Calculated properties

Ge3 N8 Si3 in No. 6; PET-OMat-S (machine-learned potential); ΔEf: -0.60 eV atom⁻¹